First-principles data

Formula	Space group	System	Theory	Remark	Total spin moment per cell [μB]	Highest spin moment of any atom [μB]
monoclinic Li2CaGeSO3	Cm	Ge-site Sb (SbGe), 1 in 4	PBE+D3(BJ)	-	1	0.356
tetragonal In3PAs2	I-4m2	In-site Pb (PbIn) (next to 4 As), under -1.5% of biaxial strain in the (001) plane, 16.7% Pb	PBEsol	doubtful	0.246	0.025
ZrO2	P42/nmc	N substituting for O, 12.5% N	PBE	-	1	0.513
triclinic Cd3ZnS2Se2	P1	neutral vacancy on the Zn sublattice (VZn), 32-atom cell	PBE+D3(BJ)	doubtful: the moment doesn't fit the electron count, so bands are partly filled on this k-mesh	0.654	0.077